Calculated properties

Cr_W + H adatom pair in a suspended 2H-WSe2 monolayer | HSE06 (remark: the same atoms are lower as another defect; such sites, shapes and spins missed their lab check) | nearest-neighbor distance of the H atom (to Se) in the -2 charge state 1.49 angstrom | perpendicular height of the H atom above the sheet's outermost atomic plane for q = -2 1.13 angstrom | Bader net charge on hydrogen in charge state -2 -0.12 e